Calculated properties

Crystal, Space group, Theory, Remark, "Undoped conductivity over relaxation time (third, 300 K) [×10¹⁸ per Ω m s]", "Undoped conductivity over relaxation time (third, 600 K) [×10¹⁸ per Ω m s]", "Undoped conductivity over relaxation time (third, 900 K) [×10¹⁸ per Ω m s]"
Cu2ZrSe3, C2/m, r2SCAN+SOC, "The undoped crystal's own electrons and holes change the coefficient by 10 μV/K or more up to 10¹⁸ per cm³ at 600 K and up to 10¹⁹ at 900 K, and the second set's often at heavier doping and lower temperature too. Those values, of which some even have their sign reversed, hang on the gap, and on giving electrons and holes the same relaxation time. r2SCAN usually makes a gap too narrow. HSE06 gives these bands a gap of 1.01 eV", 2.6e-05, 0.0098, 0.094